[r²SCAN on HSE06 geometries] wurtzite gallium(III) nitride in P6_3mc, O_{N}–Fe_{Ga} complex, charge 0, spin 2, about Cs symmetry, nucleus: Ga with 4 N at 1.90 to 1.96 Å, 3.28 Å from the atom with the most spin (remark: the isotropic part lacks core polarization; in a test radical the isotropic part was over 25% off the all-electron value): isotropic hyperfine parameter a(⁶⁹Ga) = -7.70 MHz, dipolar hyperfine coupling T(⁶⁹Ga) (A∥ = A_iso + 2T) = 0.53 MHz